First-principles data

Compound; Space group; Case; Functional; Result
CaAu2AgAl2; P-3m1; -; DFT-PBEsol; volume 19.1 Å³ per atom
trigonal silver fulminate (AgNCO); R-3; -; DFT (LDA); "theoretical widest gap near the Fermi level 2.834 eV; theoretical gap between filled and empty levels 2.834 eV"
InBi3Se6; No. 36; gallium on the indium site (Ga_In), 1 out of 4; MACE-MPA-0+D3(BJ) (machine-learned potential); substitution energy -0.21 eV
Zn3Mg2S3O2; No. 1; -; MACE-MPA-0+D3(BJ) (machine-learned potential); bulk modulus 79 GPa